formula  symmetry  system  functional  remark  result
bare Ru(0001) versus methylated amorphous SiO2 (a model of SiOCH), with 2.8 Si-CH3 and 1.4 OH per nm²  -  initial uptake of (1-ethyl-1,4-cyclohexadiene)(ethylbenzene)ruthenium after the inhibitor (dimethylamino)trimethylsilane (100 Pa; a full layer wherever it stays), precursor at 10 Pa  transition-state theory on optB88-vdW//r²SCAN+rVV10 (no better than guessing on published processes)  r2SCAN+rVV10 missed its lab check on sticking probabilities; first steps on ideal surfaces, not a film's selectivity; one patch of a glass that a learned potential made; the slab may have a lower form; this approach missed its lab check on selectivity; uptake on Ru(0001) is rough; uptake on SiOCH may be too low  log10[uptake rate on Ru(0001) / uptake rate on SiOCH] at 150 °C -8.5; log10[uptake rate on Ru(0001) / uptake rate on SiOCH] at 250 °C -5.5
amorphous mixed oxide of indium, gallium and zinc in the atomic proportions 1:3:6  -  Ga atom (neighbours O at 1.80, 1.85, 1.85 and 1.88 Å; nearest metal Zn at 2.94 Å; 2.54 Å from the defect) at interstitial H (charge 0; as H on metal; nearest metals Zn at 1.7 Å, Zn at 1.7 Å, Ga at 2.5 Å, Zn at 2.9 Å and In at 3.4 Å)  r²SCAN  a learned potential made the glass; the structure isn't a minimum in HSE06; this method's Ga and In couplings were 30 to 70% too small in two measured radicals; the isotropic part lacks core polarization; this form is never the stable one in HSE06  ⁶⁹Ga isotropic HFC constant -28.3 MHz; gallium-69 principal hyperfine value of least magnitude -27.7 MHz; principal ⁶⁹Ga HFCC (middle in magnitude) -28.3 MHz; principal value of A(⁶⁹Ga) with the largest magnitude -28.8 MHz
t-phase HfO2 (P42/nmc) with 18.8% In (cation-site basis) and 4.69% compensating O vacancies (O-site basis)  -  stress-free, one quasi-random Hf26In6O61 cell  r²SCAN  the same calculation in r2SCAN+rVV10 missed its lab check; the tetragonal cell is distorted, and is tetragonal only on average  relative energy with respect to the ferroelectric Pca2_1 phase -18.9 meV per formula unit
uncovered Ru(0001) surface  -  reaction OMe* → O* + CH3* (ligand's decomposition on a metal; following MeOH → OMe* + H), 1.01 nm² cell  r²SCAN+rVV10  -  ΔE‡ 1.35 eV; barrier for the reverse reaction 2.36 eV
amorphous mixed oxide of indium, gallium and zinc in the atomic proportions 3:1:1  -  O atom (bonded to 2 In and 1 Ga; 2.43 Å from the defect) at interstitial H (charge -1; as H on metal; nearest metals Zn at 1.6 Å, Zn at 1.7 Å, In at 2.6 Å, In at 2.7 Å and In at 3.5 Å)  r²SCAN  such values missed their lab check; a learned potential made the glass; usually not the lowest form at this charge; includes a lasting rearrangement of the glass  ¹⁷O quadrupole coupling C_Q (eQV_zz/h) 2.84 MHz; η (EFG) 0.17
non-crystalline InGaZnO4  -  O atom (of a hydroxyl; neighbours Ga at 1.91 Å (which has 4 O), In at 2.21 Å (6 O); H at 0.974 Å; 0.97 Å from the defect) at interstitial H (charge -1; as a hydroxyl; nearest metals Ga at 2.5 Å, Ga at 2.7 Å, In at 2.7 Å, Zn at 2.7 Å and Ga at 2.8 Å)  r²SCAN  not checked against measurements; a learned potential made the glass; it may ionize in a larger cell; metals trap two of the electrons, and in HSE06 such forms are almost never as stable as charge +1; includes a lasting rearrangement of the glass; without the cell's charged background, about 0.2 eV higher per unit of positive charge; with the core hole its sign may differ  O 1s XPS binding energy shift (initial-state approximation) referenced to the mean of all O sites in the defect-free film 0.93 eV; initial-state O 1s core-level binding energy shift relative to the same atom in the defect-free structure 0.69 eV
the reaction Ru(Me-amd)2* → Ru(CH3NC(CH3)NCH2)(Me-amd)* + H* on Al-terminated RuAl(100)  -  Me-amd: N,N'-dimethylacetamidinate  optB88-vdW//rev-vdW-DF2  the same calculation in rev-vdW-DF2 missed its lab check; the barrier may be too low, as DFT didn't follow the whole path  activation energy from the adsorbed reactant 1.37 eV
bare monoclinic HfO2(-111) substrate  -  ordered monolayer of the carboxylic acid C5H10O2 (R-COOH → RCOO* + H*, R = butyl, H* on a surface anion), 2.29 molecules per nm², 1 per cell  optB88-vdW on rev-vdW-DF2 geometries  this kind of calculation missed its lab check; such changes were mostly too negative  change in work function after coating, taken as the vacuum-level step with band bending neglected -1.53 eV
sinoite (Si2N2O)  -  complex formed by a vacant oxygen site and hydrogen at an interstitial site, charge +1, Cs symmetry, local vibrational mode: the 2nd highest of 2, a bend or wag of H across its bonds to Si and Si, in a phonon gap  r²SCAN  its lab check passed, but had no case like this; the H fills the vacancy  harmonic vibrational wavenumber 854 cm⁻¹
phosphosilicate glass (P/Si molar ratio 0.125, simulated as Si32P4O74)  -  reaction P-O + HF → P-F + H-O of one molecule with one P-O bond, mean over 3 typical bonds  r²SCAN+rVV10  barely checked against measurements; the glass is a bond-switching model; probably about 0.2 eV too low, to judge by coupled cluster on molecules; the H passes by way of another atom; at some sites a higher saddle may lie on the way  barrier height ΔE‡ relative to the infinitely separated molecule and glass 0.85 eV; ΔE‡ relative to the molecule's lowest minimum beside the bond 1.42 eV
bixbyite In2O3  Ia-3, #206  complex formed by a nitrogen-on-oxygen substitution and a nitrogen-on-oxygen substitution, charge +1, spin 1/2, about C2 symmetry, nucleus: O with 4 In at 2.13 to 2.24 Å, 2.77 Å from the atom with the most spin, mean of 2 alike  HSE  -  p-orbital spin population in the atom's PAW sphere 0.021 electrons
the gas-phase reaction Mo(NtBu)2(NMe2)2 → Mo(NtBu)2H(NMe2) + MeN=CH2  -  -  r²SCAN-D4//PBE0-D3(BJ)  not checked against measurements  reaction enthalpy change, ΔH_rxn (298 K) 158.3 kJ mol⁻¹
formation of [Cu(C2H4N4)(H2O)5]²⁺ from [Cu(H2O)6]²⁺ and C2H4N4 in aqueous solution with release of H2O  -  ligand, in any protonation state: 3-amino-1,2,4-triazole  PBE0-D3(BJ)/SMD//B3LYP-D4 with 12 explicit outer waters  the same calculation in ωB97M-V/SMD missed its lab check; the method's mean absolute error on like measurements is 2.2 log units  log10 of the complex formation constant at 25 °C 5.6
one Ir atom on free-standing pristine monolayer GaSe  -  -  HSE06+rVV10 on r²SCAN+rVV10 geometries  not checked against measurements; may not be converged; a trap on the path costs more to leave; assumes that the spin changes freely; this method shows no barrier at that structure  energy barrier for passing through the monolayer from the landing site -0.08 eV
SiH2Cl2 adsorbed on Mo(110)-(2×1)-O with 0.5 ML O in threefold hollows  -  coverage 0.89 per nm², intact  r²SCAN+rVV10  at best metastable, as a reacted form is lower in r2SCAN+rVV10  closest nonbonded contact between adsorbate Cl and surface Mo 3.29 Å; largest change in d(Si–Cl) from the free to the adsorbed molecule 0.018 Å; largest change in d(Si–H) from the free to the adsorbed molecule -0.005 Å
isolated Ni⁰–Ge⁰ atom pair  -  lowest electronic state found, relative to the separate atoms  scalar-relativistic ωB97M-V  not checked against measurements  interaction potential at an internuclear distance of 0.6 Å 773.5 eV; interaction potential at an internuclear distance of 0.7 Å 453.2 eV; interaction potential at an internuclear distance of 0.8 Å 268.8 eV; interaction potential at an internuclear distance of 0.9 Å 162.0 eV; interaction potential at an internuclear distance of 1 Å 96.26 eV; interaction potential at an internuclear distance of 1.1 Å 57.43 eV
wurtzite AlN carrying Ti on the cation sublattice at 4.17% site occupancy and C on the anion sublattice at 4.17% site occupancy  -  stress-free, one quasi-random Al46Ti2C2N46 cell, single domain  GGA-PBEsol  the same calculation in r2SCAN+rVV10 missed its lab check  piezoelectric coefficient d33 6.7 pm/V; piezoelectric coefficient d31 -2.7 pm/V; piezoelectric coefficient d15 -2.8 pm/V; thin-film piezoelectric coefficient d33,f along c, substrate-clamped 4.96 pm/V
amorphous mixed oxide of indium, gallium and zinc in the atomic proportions 4:1:1  -  O atom (bonded to 3 In and 1 Ga at 1.94 to 2.55 Å), defect-free, quenched sample 4  r²SCAN  such values missed their lab check; a learned potential made the glass  ¹⁷O quadrupole coupling C_Q (eQV_zz/h) 3.04 MHz; η (EFG) 0.70
adsorbed TiF4 on the Si termination of C49-TiSi2(021) (indexed with a < c < b)  -  -  optB88-vdW//rev-vdW-DF2  the same calculation in rev-vdW-DF2 missed its lab check  adsorption energy, with more negative values meaning stronger binding -0.37 eV; ΔEf (vs. Ti(s), HF(g), H2(g)) -6.35 eV
HCO* → CO* + H* on W(110)  -  -  rev-vdW-DF2  -  C–H distance in the transition state, breaking bond 1.45 Å; TS imaginary mode frequency with a frozen slab (absolute value) 677 cm⁻¹; net Bader charge on the adsorbate in the activated complex -1.07 e; E_ZPE(TS) − E_ZPE(IS) -0.14 eV
α-quartz SiO2  -  boron-on-silicon substitution, charge 0, spin 1/2, about C1 symmetry, nucleus: Si with 4 O at 1.61 to 1.62 Å, 3.54 Å from the atom with the most spin  r²SCAN on HSE06 geometries  the isotropic part lacks core polarization  Si-29 contact hyperfine constant 2.30 MHz; anisotropic part b of the silicon-29 hyperfine interaction (where A∥ = a + 2b) -0.45 MHz
(Y, F) co-doped anatase TiO2 (1 Y_Ti + 1 F_O in 16 f.u.)  -  lowest arrangement found, stress-free, space group Pm, the ideal anatase cell's axes a ≤ b  r²SCAN+rVV10  not checked against measurements; the cell is polar, so this may be a frozen ferroelectric's response; includes local shifts around the defects  point-charge polarization with formal ionic charges 2.2 μC/cm2
amorphous Si3N4 with 4.3 NH2 and 4.3 NH per nm²  -  etch step (*N)3SiF + H2O(g) → (*N)2SiF(OH) + *NH (H2O breaking the Si-N back bond), at a site where one Si atom starts bonded to F at 1.59, N at 1.73, N at 1.76, N at 1.78 Å, 1.16 nm² cell  transition-state theory on rev-vdW-DF2//r²SCAN+rVV10  r2SCAN+rVV10 missed its lab check on barriers; its edge-sharing tetrahedra may be unusually reactive; one patch of a glass that a learned potential made; one site of one small amorphous model; the surface is metastable, as it has a lower form  lg(r/s⁻¹) per free surface site at 25 °C, starting from the gas at a pressure of 1 Torr -4.3; lg(r/s⁻¹) per free surface site at 250 °C, starting from the gas at a pressure of 1 Torr -1.9; lg(r/s⁻¹) per free surface site at 600 °C, starting from the gas at a pressure of 1 Torr -0.5; log10 of the surface reaction rate constant in s⁻¹ at 25 °C, from the adsorbed state -2.9; log10 of the surface reaction rate constant in s⁻¹ at 250 °C, from the adsorbed state 3.2; log10 of the surface reaction rate constant in s⁻¹ at 600 °C, from the adsorbed state 6.4
an O vacancy near the interface of amorphous Al2O3 on amorphous InGaZnO4  -  0.2 Å into the amorphous InGaZnO4 from interface 1  HISS  one site in one model; the glass itself may hold the carrier; a lower structure may be missing; the same calculation in HSE06 missed its lab check  E(+2/0) − EV, with EV of amorphous InGaZnO4 3.33 eV